Simulation summary

Compound, Space group, Theory, Mean imaginary dielectric constant ε₂ due to interband transitions at wavelengths of 800 to 2500 nm
ScCo2NiC, P4/mmm, r²SCAN, 17
niobium nickel arsenide NbNi4As2, "P42/mnm, tetragonal", r²SCAN, 43
yttrium rhodium silicide YRh3Si2, "Imma, orthorhombic", r²SCAN, 34
yttrium scandium platinum silicide YScPt4Si2, "Amm2, orthorhombic", r²SCAN, 15
BaPtSn intermetallic, "C2/m, monoclinic", r²SCAN, 24
Mg4PdAgAu2, R-3m, r²SCAN, 26
MgZrSn intermetallic, "Pnma, orthorhombic", r²SCAN, 30
calcium titanium iridium silicide CaTiIr2Si, "I-4m2, tetragonal", r²SCAN, 24